Computed values

When substitutional P on the Si site (site 8 of 8) in monoclinic Mo1 Si4 W1 [P2] (P doping level: 8.33%) is calculated with GGA-PBE, the theoretical HOMO-LUMO gap is 0.000 eV.
When neutral H at an interstitial site in trigonal bismuth telluroiodide (BiTeI) [P3m1] (pure-element reservoirs, 27-atom supercell) is calculated with MACE-MPA-0+D3(BJ) (machine-learned potential), the energy of formation is 0.9 eV.
When CoNiGeSi [Pmc21] is calculated with SevenNet-l3i5 (machine-learned potential) (remark: doubtful: it relaxed to a cell whose proportions differ from the given one's by over 8%), the E_form is -0.4 eV atom⁻¹.
When tetragonal La1 Pb2 Sn1 [P4/mmm] is calculated with GGA-PBE, the ρ is 9.328 g/cm^3, the mean distance to the closest neighbouring atom is 3.480 Å, the unit cell dimension a is 4.922 Å, the lattice parameter c is 4.938 Å, the mean nearest-neighbour (NN) distance of tin for a coordination number of 12 is 3.484 Å and the mean nearest-neighbour (NN) distance of lead for a coordination number of 12 is 3.484 Å.